Computed values

Q: What does OFR2 give for Ba2SnSbO6 in Fm-3m?
A: The ΔH_f is -2.22 eV per atom.

Q: What does HSE06 hybrid DFT give for orthorhombic K2NaI2Br in Immm?
A: The theoretical electronic band gap is 4.97 eV.

Task: estimate the HISS result for tetragonal Pd2AuZn3 in P4/mmm (at a pressure of 10 GPa).
Answer: theoretical electronic band gap 0.00 eV

Task: estimate the DD-RSH-CAM result for Mg4Zn4S7Se in P3m1.
Answer: theoretical electronic band gap 3.92 eV

Task: estimate the HSE06 hybrid DFT result for tetragonal TaMo2Pt in P4_2/mmc.
Answer: theoretical electronic band gap 0.00 eV

Task: estimate the DFT (PBEsol) result for tetragonal ZrWGeSi3 in P4mm (keeping the TaWGeSi3 lattice).
Answer: phonon resistivity ρ_ph perpendicular to c at T = 300 K 20.13 micro-ohm cm, phonon-limited resistivity along the c axis at 300 K 26.94 micro-ohm cm, electron-phonon mass enhancement parameter λ 0.510 and mean free path l_e of conduction electrons at 300 K 9.729 nm

Q: What does AM05 give for tetragonal LiAgIn2S4 in I-4?
A: The hole effective mass (harmonic mean over directions) is 0.606 mₑ.

Q: What does DFT (PBEsol) give for rhombohedral Sc2ZnAl3 in R-3m (biaxial ε_∥ = -0.75%, (0001) plane) (remark: without LO-TO splitting)?
A: The maximum zone-center phonon frequency (no LO-TO splitting) is 467 cm-1.